| crystal | space group | method | result |
|---|---|---|---|
| Cs2 F6 Ga1 Li1 | P-3m1 | r2SCAN | mean Cs on-site force constant 34 N/m; mean Li on-site force constant 62 N/m; mean Ga on-site force constant 391 N/m; mean F on-site force constant 105 N/m |
| vlodavetsite (Ca2Al(SO4)2ClF2·4H2O) | - | r2SCAN | mean F on-site force constant 146 N/m |
| Ga1 Sc1 Se5 Sr2 | Cmc21 | r²SCAN+rVV10 | mean Sr on-site force constant 70 N/m; mean Sc on-site force constant 114 N/m; mean Ga on-site force constant 153 N/m; mean Se on-site force constant 101 N/m |
| B3 Cr1 O9 Sr3 | R-3 | r²SCAN+U | mean Sr on-site force constant 123 N/m; mean Cr on-site force constant 362 N/m; mean B on-site force constant 608 N/m; mean O on-site force constant 309 N/m |
| Au1 F2 | Immm | r²SCAN+rVV10 | mean Au on-site force constant 241 N/m; mean F on-site force constant 91 N/m |
| Ca2SiO4 | P21/c | r2SCAN | mean Ca on-site force constant 138 N/m; mean Si on-site force constant 757 N/m; mean O on-site force constant 264 N/m |
| CdGaPS | R3m | r2SCAN | mean Cd on-site force constant 104 N/m; mean Ga on-site force constant 154 N/m; mean P on-site force constant 178 N/m; mean S on-site force constant 144 N/m |
| B2 K3 O6 Y1 | Pnnm | r2SCAN | mean K on-site force constant 52 N/m; mean Y on-site force constant 249 N/m; mean B on-site force constant 595 N/m; mean O on-site force constant 288 N/m |
| Br6 Mn1 Rb4 | R-3c | r²SCAN+U+rVV10 | mean Rb on-site force constant 30 N/m; mean Mn on-site force constant 64 N/m; mean Br on-site force constant 41 N/m |
| C2H10CdCl4N2 | P21/c | r²SCAN+rVV10 | mean N on-site force constant 960 N/m; mean H on-site force constant 242 N/m; mean Cd on-site force constant 96 N/m; mean C on-site force constant 844 N/m; mean Cl on-site force constant 53 N/m |
| ZnAlCrS4 | Imma | r2SCAN | mean Zn on-site force constant 106 N/m; mean Al on-site force constant 144 N/m; mean Cr on-site force constant 205 N/m; mean S on-site force constant 161 N/m |
| K3Tl5Br8 | R-3m | r²SCAN+rVV10 | mean K on-site force constant 32 N/m; mean Tl on-site force constant 25 N/m; mean Br on-site force constant 28 N/m |
| Bi3 In1 Se8 Sn2 | C2/m | r²SCAN+rVV10 | mean Bi on-site force constant 88 N/m; mean In on-site force constant 85 N/m; mean Sn on-site force constant 65 N/m; mean Se on-site force constant 78 N/m |
| F6 Sn1 Sr1 | R-3 | r2SCAN | mean Sr on-site force constant 132 N/m; mean Sn on-site force constant 591 N/m; mean F on-site force constant 126 N/m |
| Hf1 N2 Sr1 | P4/nmm | r2SCAN | mean Sr on-site force constant 85 N/m; mean Hf on-site force constant 438 N/m; mean N on-site force constant 207 N/m |
| As4 Ba1 Sr2 | Fdd2 | r²SCAN+rVV10 | mean Ba on-site force constant 79 N/m; mean Sr on-site force constant 66 N/m; mean As on-site force constant 94 N/m |
| Cr5 Ni1 S8 | P2/m | r2SCAN | mean Ni on-site force constant 73 N/m; mean Cr on-site force constant 169 N/m; mean S on-site force constant 140 N/m |
| MnRhTiSe4 | Cm | r2SCAN | mean Mn on-site force constant 64 N/m; mean Rh on-site force constant 146 N/m; mean Ti on-site force constant 147 N/m; mean Se on-site force constant 120 N/m |
| In1 O1 | I4/mmm | r2SCAN | mean In on-site force constant 202 N/m; mean O on-site force constant 171 N/m |
| double perovskite LiNd2IrO6 | - | r2SCAN | mean Li on-site force constant 50 N/m; mean Nd on-site force constant 188 N/m; mean Ir on-site force constant 693 N/m; mean O on-site force constant 184 N/m |
| B2 H12 Li2 N2 | P212121 | r²SCAN+rVV10 | mean Li on-site force constant 51 N/m; mean B on-site force constant 501 N/m; mean N on-site force constant 743 N/m; mean H on-site force constant 186 N/m |
| palmierite-type Ba3V2O8 | - | r2SCAN | mean Ba on-site force constant 90 N/m; mean V on-site force constant 824 N/m; mean O on-site force constant 218 N/m |
| ordered MgSn0.5Si0.5N2 | I-42m | r2SCAN | mean Mg on-site force constant 200 N/m; mean Sn on-site force constant 349 N/m; mean Si on-site force constant 491 N/m; mean N on-site force constant 298 N/m |
| B3 Ti2 | Cmcm | r2SCAN | mean Ti on-site force constant 275 N/m; mean B on-site force constant 273 N/m |